Formula	Case	Theory	Remark	Result
amorphous Ga2O3 (a-Ga2O3)	metal with the most spin at an O vacancy (charge +1)	HSE06 on r²SCAN geometries	not checked against measurements; a learned potential made the glass; this method's Ga and In couplings were 30 to 70% too small in two measured radicals; the isotropic part lacks core polarization; such forms are almost never the stable ones; some sites may ionize in a larger cell; some sites aren't minima in HSE06	isotropic ⁶⁹Ga hyperfine coupling (mean over 35 sites where that is Ga) 2752 MHz; isotropic ⁶⁹Ga hyperfine coupling (lowest of 35 sites where that is Ga) 1119 MHz; isotropic ⁶⁹Ga hyperfine coupling (highest of 35 sites where that is Ga) 5423 MHz; scatter (1σ) of the isotropic ⁶⁹Ga hyperfine coupling (over 35 sites where that is Ga) 1053 MHz; isotropic ⁶⁹Ga hyperfine coupling (mean over the 26 sites where it's bonded to 3 O) 3010 MHz; isotropic ⁶⁹Ga hyperfine coupling (mean over the 8 sites where it's bonded to 4 O) 2034 MHz
a-InGaZnO4 (cooling rate 3 K/ps)	Ga atom (neighbours O at 1.83, 1.86 and 1.86 Å; nearest metal Zn at 2.88 Å; 1.87 Å from the defect) with the most spin in its sphere at an O vacancy (charge +1; the missing O was bonded to 1 In, 1 Ga and 2 Zn; nearest metals Ga at 1.9 Å, Zn at 2.0 Å, Zn at 2.3 Å, In at 2.5 Å and Zn at 3.0 Å)	LAK on r²SCAN geometries	not checked against measurements; a learned potential made the glass; the isotropic part lacks core polarization; this form is never the stable one in HSE06	a_iso for ⁶⁹Ga 1379 MHz; smallest-magnitude principal value of the ⁶⁹Ga hyperfine tensor 1320 MHz; ⁶⁹Ga hyperfine coupling A_yy (intermediate-magnitude principal value) 1322 MHz; principal ⁶⁹Ga HFCC (largest in magnitude) 1496 MHz
amorphous In-Ga mixed oxide with a molar In-to-Ga ratio of 1:5	Ga atom (neighbours O at 1.81, 1.86, 1.88 and 1.89 Å; nearest metal Ga at 3.04 Å; 4.7 Å from the defect) at an O vacancy (charge +1; the missing O was bonded to 3 Ga; nearest metals Ga at 1.5 Å, Ga at 2.4 Å, Ga at 2.7 Å, Ga at 2.8 Å and Ga at 3.1 Å)	LAK on r²SCAN geometries	not checked against measurements; a learned potential made the glass; it may ionize in a larger cell; the isotropic part lacks core polarization; this form is never the stable one in HSE06	a_iso for ⁶⁹Ga 191 MHz; smallest-magnitude principal value of the ⁶⁹Ga hyperfine tensor 187 MHz; ⁶⁹Ga hyperfine coupling A_yy (intermediate-magnitude principal value) 188 MHz; principal ⁶⁹Ga HFCC (largest in magnitude) 199 MHz
amorphous Ga-Zn mixed oxide with a molar Ga-to-Zn ratio of 5:1	Ga atom (neighbours O at 1.82, 1.84, 1.84 and 1.85 Å; nearest metal Ga at 2.80 Å; 4.08 Å from the defect) at an O vacancy (charge +1; the missing O was bonded to 3 Ga and 1 Zn; nearest metals Ga at 1.6 Å, Zn at 2.2 Å, Ga at 2.5 Å, Ga at 2.5 Å and Ga at 3.2 Å)	HSE06 on r²SCAN geometries	not checked against measurements; a learned potential made the glass; this method's Ga and In couplings were 30 to 70% too small in two measured radicals; the isotropic part lacks core polarization; this form is never the stable one in HSE06	a_iso for ⁶⁹Ga 136 MHz; smallest-magnitude principal value of the ⁶⁹Ga hyperfine tensor 131 MHz; ⁶⁹Ga hyperfine coupling A_yy (intermediate-magnitude principal value) 131 MHz; principal ⁶⁹Ga HFCC (largest in magnitude) 144 MHz
amorphous Ga-Zn mixed oxide with a molar Ga-to-Zn ratio of 1:1	Ga atom (neighbours O at 1.85, 1.85, 1.86 and 1.88 Å; nearest metal Zn at 3.01 Å; 3.12 Å from the defect) at interstitial H (charge 0; as H on metal; nearest metals Zn at 1.7 Å, Zn at 1.9 Å, Ga at 3.1 Å, Zn at 3.4 Å and Ga at 3.6 Å)	r²SCAN	a learned potential made the glass; the structure isn't a minimum in HSE06; this method's Ga and In couplings were 30 to 70% too small in two measured radicals; the isotropic part lacks core polarization; this form is never the stable one in HSE06	a_iso for ⁶⁹Ga -43.7 MHz; smallest-magnitude principal value of the ⁶⁹Ga hyperfine tensor -42.3 MHz; ⁶⁹Ga hyperfine coupling A_yy (intermediate-magnitude principal value) -44.1 MHz; principal ⁶⁹Ga HFCC (largest in magnitude) -44.5 MHz